Calculated properties

| compound | theory | remark | electronic dielectric constant | ε_static |
|---|---|---|---|---|
| amorphous silicon oxynitride (SiON₀.₆₆₇) | r2SCAN+rVV10 | a learned potential made the glass | 2.96 | 5.98 |
| amorphous Hf45Y28Al27 oxide | r2SCAN+rVV10 | a learned potential made the glass | 3.83 | 16.8 |
| amorphous Si46Te54 | r2SCAN+rVV10 | a learned potential made the glass | 9.11 | 11.2 |
| amorphous indium gallium oxide (In₀.₅₂Ga₀.₄₈O₁.₅) | r2SCAN+rVV10 | a learned potential made the glass | 4.08 | 14.6 |
| a-Zn₀.₃₆In₀.₂₄Sn₀.₂₂Mg₀.₁₈O₁.₃₄ | r2SCAN+rVV10 | a learned potential made the glass | 4.06 | 14.1 |
| amorphous Si54Mg40B6 oxide | r2SCAN+rVV10 | a learned potential made the glass | 2.42 | 6.09 |
| amorphous lanthanum aluminum hafnium yttrium oxynitride (La₀.₆₃Al₀.₁₉Hf₀.₀₉Y₀.₀₉O₀.₉₀₆N₀.₄₂₆) | r2SCAN+rVV10 | a learned potential made the glass | 4.91 | 24.2 |
| a-Si₀.₇B₀.₃O₁.₈₅ | r2SCAN+rVV10 | a learned potential made the glass | 2.13 | 3.66 |
| a-In₀.₆₄Ga₀.₂₃Hf₀.₁₃O₁.₅₆ | r2SCAN+rVV10 | a learned potential made the glass | 4.24 | 16.7 |
| amorphous Sn61Ge25In14 oxide | r2SCAN+rVV10 | a learned potential made the glass | 4.16 | 14.4 |
| amorphous Zr70Ti30 oxide | r2SCAN+rVV10 | a learned potential made the glass | 5.04 | 26.3 |
| a-In₀.₉₂Si₀.₀₈Ox | r2SCAN+rVV10 | a learned potential made the glass | 4.32 | 14.6 |